| compound | space group | theory | result |
|---|---|---|---|
| LiAl(CN2)2 | Pmma | r²SCAN | density 2.41 g/cm³; energy above competing phases 73 meV/atom; cohesive energy 5.52 eV/atom |
| hexagonal MnCl | P6$_{3}$/mmc | r²SCAN+U | density 2.99 g/cm³; energy above competing phases 368 meV/atom |
| tetragonal Bi$_{3}$O$_{2}$Se$_{3}$ | I4/mmm | r²SCAN+rVV10 | density 8.24 g/cm³; energy above competing phases 39 meV/atom; cohesive energy 3.48 eV/atom |
| monoclinic FeCs$_{2}$H$_{5}$ | Cm | r²SCAN | density 3.82 g/cm³; energy above competing phases 5 meV/atom; cohesive energy 2.34 eV/atom |